Computed values

When Mg2Be4Se3Te3 [No. 156] (using the Cd2Be4Se3Te3 cell parameters) is calculated with SG4, the hole mass (harmonic mean over directions) is 0.432 m_e. When Mg4SSe3 [No. 25] is calculated with WC+SOC (remark: doubtful), the hole mass (harmonic mean over directions) is 0.568 m_e. When AlSiO3 [No. 162] (uniaxial strain ε = +1% along [1-100]) is calculated with DFT (r2SCAN), the hole mass (harmonic mean over directions) is 0.852 m_e, the energy relative to the unstrained cell is 1.100 meV/atom and the uniaxial stress, positive in tension is 3.265 GPa. When Sc6MoO12 [No. 148] is calculated with DFT-PBEsol, the hole mass (harmonic mean over directions) is 1.085 m_e, the shear modulus (Hill average) is 75.82 GPa, the Young's modulus (Hill average) is 198.8 GPa, the elastic constant C11 is 261.7 GPa and the elastic constant C12 is 137.6 GPa. When UCdO4 [No. 166] is calculated with DFT (LDA), the hole mass (harmonic mean over directions) is 1.398 m_e. When K2NaTa3O9 [No. 164] is calculated with DFT-PBEsol (remark: doubtful), the hole mass (harmonic mean over directions) is 1.500 m_e. When cubic CaSiO3 perovskite [No. 221] ((001) biaxial strain, ε = -0.75%) is calculated with WC, the hole mass (harmonic mean over directions) is 0.866 m_e, the energy relative to the unstrained cell is 1.366 meV/atom and the mean in-plane stress, positive in tension is -3.121 GPa. We ran DFT (r2SCAN) on MgLi2SiTe4 [No. 121] (remark: doubtful) and found that its hole mass (harmonic mean over directions) is 1.007 m_e. We ran rev-vdW-DF2 on BN [No. 42] (applied [100]–[010] shear of +3%) and found that its hole mass (harmonic mean over directions) is 0.925 m_e, its energy relative to the unstrained cell is 0.290 meV/atom and its shear stress is 0.342 GPa. When MgGa2Se2S2 [No. 5] (using the MgAl2Se2S2 cell parameters) is calculated with MS2 (remark: doubtful), the hole mass (harmonic mean over directions) is 0.606 m_e. We ran DFT-PBEsol on Cu2ZnCdGa2S6 [P1] and found that its hole mass (harmonic mean over directions) is 0.318 m_e. When LiHTe [No. 26] is calculated with DFT-PBEsol, the hole mass (harmonic mean over directions) is 0.570 m_e. When C2Cl4N3P [No. 63] (biaxially strained by +1% in the (001) plane, cell otherwise fixed) is calculated with mBJ, the hole mass (harmonic mean over directions) is 2.671 m_e. When LaGaOSe2 [No. 129] is calculated with MGGAC, the hole mass (harmonic mean over directions) is 0.575 m_e. We ran r²SCAN+SOC on ZnWN2 [No. 194] and found that its hole mass (harmonic mean over directions) is 0.666 m_e. We ran hybrid DFT (HSE06) on monoclinic GdNbO4 and found that its hole mass (harmonic mean over directions) is 1.570 m_e and its largest spin moment on one atom is 6.940 μB.